Ti$_3$Pd$_5$ (space group P4/mmm); TPSS; density of states within about 0.4 eV of the Fermi level: 0.786 states/eV per atom
MoPt$_2$ (space group Immm); r2SCAN+SOC (remark: doubtful: it includes the strain energy of another functional's geometry); formation energy: -0.37 eV/atom
Ti$_{10}$PtSb$_5$ (space group I422); HISS; density of states within about 0.4 eV of the Fermi level: 0.468 states/eV per atom
Zr3Sn (space group Pm-3m), (111) surface, 15.3 Å film; HSE06 (remark: doubtful: it includes the strain energy of another functional's geometry); surface energy: 1.50 J/m2
FrCrSe$_2$ (space group R3m), As$_\text{Se}$ (site 1 of 2), substitution level 1/14; mBJ; net spin moment of the cell: 20 μB; largest spin moment on one atom: 2.902 μB
NaBa$_2$Sr$_2$Ta$_3$O$_{12}$ (space group Fmmm); MACE-MPA-0 (machine-learned potential); formation energy: -3.03 eV/atom
BaCaScTaO$_6$ (space group F-43m); PBEsol; formation energy: -3.23 eV/atom
YRhSb (space group F-43m), (110) slab, slab thickness = 6.9 Å; r2SCAN; work function: 3.57 eV